Simulation summary

the gas-phase reaction Be(OiPr)2 → BeH(OiPr) + Me2CO was studied in transition-state theory on CCSD(T)//PBE0-D3(BJ) (remark: not checked against measurements; the saddle lies below the separated products), where its log10(k∞/s⁻¹) at 200 °C equals -5.9, its log10(k∞/s⁻¹) at 300 °C equals -2.5 and its log10(k∞/s⁻¹) at 400 °C equals -0.1.

Within r2SCAN + a Boltzmann-Landauer line model, a polycrystalline fcc Au interconnect line with no liner (aspect ratio of 2, T = 295 K, totally diffuse walls, grain length matching line width) (remark: not checked against measurements; some of the line model's inputs missed their lab checks; the functionals differ widely on the bulk resistivity; the grain boundaries' resistance may not be converged; the grain boundaries' resistance may depend on the cell) is found to have a resistivity added by grain-boundary scattering (10 nm wide trench) of 2.42 μΩ cm and a resistivity added by grain-boundary scattering (20 nm wide trench) of 1.21 μΩ cm.

the gas-phase reaction Hf(NHMe)(NMe2)3 → HfH(NMe2)3 + HN=CH2 was studied in r2SCAN-D4//PBE0-D3(BJ) (remark: not checked against measurements), where its heat of reaction at 298 K (ΔH, negative if exothermic) equals 204.4 kJ mol⁻¹.

an isolated slab with 8 metal-atom layers built from bulk ferroelectric Pca21 Hf0.5Zr0.5O2 in the (011) orientation (polar axis c, Hf and Zr in alternate planes, with 1 × (O replaced by N on the positive face and O replaced by F on the negative face) per 37 Å² cell) was studied in r2SCAN on r2SCAN+rVV10 geometries (remark: not checked against measurements; rough, as the bare film leaves this phase), where its energy change from the bare film (per pair of charges put on the faces, taking up HF and NH3 and giving off H2O, negative if favorable) equals 1.826 eV.